| compound | space group | system | theory | result |
|---|---|---|---|---|
| tetragonal NTiW | P4/nmm | - | PBEsol+DMFT | largest paramagnetic-state d-shell local moment at long times 0.079 Bohr magnetons; max. instantaneous d moment 1.440 Bohr magnetons; mass enhancement m*/m 1.062 |
| monoclinic Br2MoO | C2/m | at 4 GPa | PBEsol+DMFT | largest paramagnetic-state d-shell local moment at long times 0.222 Bohr magnetons; max. instantaneous d moment 1.715 Bohr magnetons; mass enhancement m*/m 1.249 |
| Ir3Fe | Cmcm | +1% biaxial strain in the (001) plane | PBEsol+DMFT | largest paramagnetic-state d-shell local moment at long times 1.079 Bohr magnetons; max. instantaneous d moment 2.130 Bohr magnetons; mass enhancement m*/m 1.567 |
| orthorhombic Cl2Ti | Fmm2 | biaxial ε∥ = +1%, (010) plane | PBEsol+DMFT | largest paramagnetic-state d-shell local moment at long times 0.000 Bohr magnetons; max. instantaneous d moment 1.553 Bohr magnetons |